Calculations on NbTa5C6 [Pmmm] with rev-vdW-DF2 (remark: doubtful: it includes the strain energy of another functional's geometry) yield a formation energy of -0.69 eV per atom.
Calculations on MgZn5O6 [R3] with MACE-MPA-0 (machine-learned potential) yield a lowest optical phonon at the zone centre (negative if imaginary) of 98.54 cm⁻¹.
With PET-OMat-S (machine-learned potential), we obtain for WVN2 [Pmm2] a formation energy of -0.79 eV per atom.
In the lab, Ti (P63/mmc) shows a shear modulus of 44 GPa (α (hcp), 293 K), a Young's modulus of 116 GPa (hcp), a Poisson's ratio of 0.34 (>99% purity), a longitudinal speed of sound of 6130 m/s (293 K) and a transverse speed of sound of 3.19 km/s. Calculations on α-Ti [P63/mmc] with PET-OMat-S (machine-learned potential) yield a shear modulus (Hill average) of 60.30 GPa, a Young's modulus (Hill average) of 152.5 GPa, an energy relative to the P6/mmm structure of 4.65 meV/atom, a Poisson's ratio (Hill average) of 0.265, a longitudinal speed of sound in a polycrystal of 6.407 km/s and a transverse speed of sound in a polycrystal of 3.626 km/s.